formula	case	method	remark	result
low-cristobalite SiO2 (101) facet terminated by single silanols at 4.9/nm²	C atom (in a molecule with no bond to the surface; bonded to 2 H, N and C) of intact adsorbed (3-aminopropyl)triethoxysilane, adsorbed at an areal density of 0.61/nm²	HSE06 ΔSCF on r2SCAN+rVV10 geometries	its lab check passed, but had no case like this	C 1s XPS binding energy referred to the vacuum level of the surface before adsorption and calibrated to a single measured peak 291.53 eV
Mo(110)-(2×1) with 0.5 ML of O in threefold hollow sites	C atom (in C2H5O; bonded to 2 H, O and C) of reacted Si(OEt)4 (split into C6H15O3Si (on Mo and O) and C2H5O (on Mo)), adsorbed at an areal density of 0.89/nm²	RPBE ΔSCF on r2SCAN+rVV10 geometries	its lab check passed, but had no case like this; other products may be lower	C 1s BE (vs. EF, one-point calibration to experiment) 286.11 eV
am-HfO2 with a surface OH concentration of 6.7 per nm²	C atom (bonded to 3 H and C; one of 3 alike) of intact adsorbed NEt3, adsorbed at an areal density of 0.84/nm²	r2SCAN ΔSCF on r2SCAN+rVV10 geometries	its lab check passed, but had no case like this; one small patch, and a learned potential made the glass	C 1s XPS binding energy referred to the vacuum level of the surface before adsorption and calibrated to a single measured peak 289.62 eV
pristine TiN(100)	C atom (bonded to 2 O, and to N of the surface) of intact adsorbed CO2, adsorbed at an areal density of 0.86/nm²	PBEsol ΔSCF on r2SCAN+rVV10 geometries	its lab check passed, but had no case like this	C 1s BE (vs. EF, one-point calibration to experiment) 288.00 eV
pristine Ru(0001)	C atom (bonded to 3 H and Si; one of 3 alike) of intact adsorbed SiMe3(NMe2), adsorbed at an areal density of 0.99/nm²	PBEsol ΔSCF on r2SCAN+rVV10 geometries	its lab check passed, but had no case like this; the hole is probably overscreened in this small cell; a charge-transfer final state, so the main line may lie higher	C 1s BE (vs. EF, one-point calibration to experiment) 284.99 eV
pristine Ir(111)	C atom (in C14H17Ru; bonded to 3 H and C) of the adsorbed product of the step Ru(EtCp)2 → C14H17Ru* + H* (Ru(EtCp)2 dissociates at a C-H bond of an ethyl's CH3), adsorbed at an areal density of 0.98/nm²	PBEsol ΔSCF on r2SCAN+rVV10 geometries	its lab check passed, but had no case like this; the product may have lower forms	C 1s BE (vs. EF, one-point calibration to experiment) 284.45 eV
am-Al2O3 with a surface OH concentration of 7.2 per nm²	C atom (bonded to 2 H, N and C) of intact adsorbed BuNH2, adsorbed at an areal density of 0.90/nm²	PBEsol ΔSCF on r2SCAN+rVV10 geometries	one small patch, and a learned potential made the glass; the surface is metastable, as it has a lower form	C 1s XPS binding energy referred to the vacuum level of the surface before adsorption and calibrated to a single measured peak 291.65 eV